Computed values

Compound, Symmetry, Case, Functional, Result
NiFe2Hf3, P4/mmm, "+3% [100] uniaxial strain, lateral dimensions fixed", DFT-r2SCAN, lowest q = 0 optical phonon frequency ν_opt (minus sign if imaginary) 64.36 cm^-1
RhLa2, P-3m1, -, DFT-HSE06, lowest q = 0 optical phonon frequency ν_opt (minus sign if imaginary) 70.57 cm^-1
CSi3, P-6m2, -, DFT-HSE06, lowest q = 0 optical phonon frequency ν_opt (minus sign if imaginary) 84.51 cm^-1
Ni2LiP2, I4/mmm, (001)-plane biaxial strain: +3%, PET-OMat-S (machine-learned potential), lowest q = 0 optical phonon frequency ν_opt (minus sign if imaginary) 124.8 cm^-1
V3Se2, I4/mmm, -, HSE06+D3(BJ), lowest q = 0 optical phonon frequency ν_opt (minus sign if imaginary) 69.45 cm^-1
HfSn3Zr4P2, Fmmm, -, HISS, lowest q = 0 optical phonon frequency ν_opt (minus sign if imaginary) -168.2 cm^-1
ZnCd3Te3S, Pmm2, "+2% [001] uniaxial strain, lateral dimensions fixed", DFT-HSE06, lowest q = 0 optical phonon frequency ν_opt (minus sign if imaginary) 35.65 cm^-1
K4FrBr5, Immm, uniaxial strain ∥ [010]: +1.2%, DFT-PBEsol, lowest q = 0 optical phonon frequency ν_opt (minus sign if imaginary) 26.67 cm^-1; average electronic part of the relative permittivity 2.643; long-wavelength refractive index n∞ averaged over polarisation directions 1.626
Ga2Ag2SSe3, C2, (001)-plane biaxial strain: +1.6%, SevenNet-0 (machine-learned potential), lowest q = 0 optical phonon frequency ν_opt (minus sign if imaginary) 33.88 cm^-1
RhIrSrSe6, P312, -, DFT-r2SCAN, lowest q = 0 optical phonon frequency ν_opt (minus sign if imaginary) -39.54 cm^-1
NiPt7, Fm-3m, (001)-plane biaxial strain: +2%, DFT-HSE06, lowest q = 0 optical phonon frequency ν_opt (minus sign if imaginary) 68.86 cm^-1
Al3BN4, P-43m, -, DFT-HSE06, lowest q = 0 optical phonon frequency ν_opt (minus sign if imaginary) 348.5 cm^-1